Computed values

- the reaction AlH(Cp)* → Al(Cp)* + H* on Al/Cu-terminated θ-CuAl2(101): rev-vdW-DF2 (remark: this method puts whole depositions too far uphill) reaction energy (each species adsorbed separately) -0.19 eV
- bare non-crystalline InGaZnO4, C atom (bonded to 3 H and N; one of 6 alike) of intact adsorbed ZrCp(NMe2)3, coverage 0.86 per nm²: HSE06 ΔSCF on r2SCAN+rVV10 geometries (remark: not checked against measurements; one small patch, and a learned potential made the glass; at best metastable, as a reacted form is lower) core-level C 1s binding-energy shift (relative to C bonded to 3 H and N in gaseous ZrCp(NMe2)3) 0.28 eV
- bare rutile SnO2(110), ordered monolayer of the carboxylic acid C13H10O2 (R-COOH → RCOO* + H*, R = biphenyl-4-yl, H* on a surface anion), 3.11 molecules per nm², 2 per cell: optB88-vdW on rev-vdW-DF2 geometries (remark: not checked against measurements; sensitive to the slab's thickness) reaction energy per molecule (from the uncoated surface and the gas, negative if favourable) -3.13 eV
- CHF3 on unpassivated GaN(10-10), coverage 1.01 per nm², intact: r2SCAN+rVV10 (remark: not checked against measurements) adsorption energy (negative if bound) -0.59 eV
- diffusion of P within the plane of the Σ3 (112)/[1-10] symmetric tilt GB of FCC Rh: RPBE (remark: the same calculation in r2SCAN missed its lab check) activation energy including any defect formation (along [1-10]) 1.10 eV, activation energy including any defect formation (along [11-1]) 2.42 eV, activation energy in the easiest direction minus the bulk's -0.80 eV, activation energy in the easiest direction minus the bulk's, plus the segregation energy -2.20 eV
- TiBr4 adsorbed on Al-terminated Al3Ti(110) precovered with 17.1 H per nm², 1.4 nm² cell: r2SCAN+rVV10//rev-vdW-DF2 (remark: the same calculation in rev-vdW-DF2 missed its lab check on clean surfaces; the search may have missed a lower arrangement of the layer) adsorption energy (negative if bound) -1.64 eV
- reaction Ir(MeCp)(cod)(g) + 51/10 N2H4(g) → Ir(s) + 51/5 HCN(g) + 7 H2(g) + 19/5 CH4(g), cod: 1,5-cyclooctadiene: rev-vdW-DF2 (remark: this method missed its lab check, putting depositions too far uphill) electronic reaction energy 8.29 eV, reaction free energy with each gas at 1 bar (200 °C) -4.91 eV, reaction free energy with each gas at 1 bar (300 °C) -7.12 eV, reaction free energy with each gas at 1 bar (400 °C) -9.35 eV
- 4H-SiC, nearest-neighbor Mg_Si–Si_C pair, 4H polytype, charge 0, on the Si site with 4 C at 1.88 to 1.89 Å and the C site with 4 Si at 1.89 Å, atom: C with 3 Si at 1.82 to 1.88 Å and 1 Mg at 2.02 Å, 2.0 Å from the defect: HSE06 ΔSCF on r2SCAN geometries (remark: such values missed their lab check) core-level C 1s binding-energy shift (relative to the same site in the perfect crystal) -0.98 eV, core-level C 1s binding-energy shift (relative to the mean over C's sites in the perfect crystal) -1.00 eV
- CoSi in P213, interstitial S, most stable site, S taken from H2S with release of H2: RPBE on rescaled r2SCAN geometries (remark: not checked against measurements; the small cell strains the interstitial, raising its energy) solution energy (without zero-point energy) 6.67 eV, solution energy (with zero-point energy from r2SCAN) 6.62 eV
- O diffusing outward at the Ru(0001) surface, the most weakly bound atom of an adsorbed layer of 15.7 O atoms/nm² (9 per cell), with the others left on the surface, from its most stable site up to 2.15 Å deep to that on the surface: rev-vdW-DF2 + harmonic transition-state theory (remark: not checked against measurements) log10 of the rate constant in s⁻¹ (200 °C) -13.3, log10 of the rate constant in s⁻¹ (300 °C) -8.7, log10 of the rate constant in s⁻¹ (400 °C) -5.5
- pristine (-111) facet of m-HfO2, surface Hf atom (bonded to 5 O, and to Cl of the adsorbate; 0.7 Å below the adsorbate-free surface's top heavy atom) beside the adsorbed product of the step SiCl3* → SiCl2* + Cl* (earlier: Si2Cl6 dissociates at its bond to SiCl3; SiCl3 = trichlorosilyl), coverage 0.76 per nm²: HSE06 ΔSCF on r2SCAN+rVV10 geometries (remark: its lab check passed, but had no case like this; its calibration, in a metal, may not carry over; the product may have lower forms; less sure for a transition metal in a compound) core-level Hf 4f7/2 binding energy (from the vacuum level of the adsorbate-free surface, calibrated to one measured line) 21.43 eV
- SiGe:Mg (F-43m, [Mg] = 1.5×10²¹ cm⁻³, 6.25% of the Ge sublattice), ordered alloy, periodic array of neutral dopants, at the undoped r2SCAN lattice, no spin-orbit coupling: r²SCAN (remark: the same calculation in HSE06 missed its lab check) calculated change in the band gap on doping (between the host-like band edges) -0.278 eV